r2SCAN+rVV10 run on α-cristobalite SiO2(101) with a single-silanol surface concentration of 4.9 × 10¹⁴ cm⁻², reaction O-Si(NCO)3* + H2O → O-Si(NCO)2(OH)* + HNCO (co-reactant's ligand exchange; following O-H* + Si(NCO)4 → O-Si(NCO)3* + HNCO; the grafted Si is bonded to one O of the surface), simulation cell of area 1.63 nm² (remark: charges from the smooth valence density) finished: q_Bader(reacting Si) at the TS = 3.22 e, q_Bader(reacting N) at the TS = -1.63 e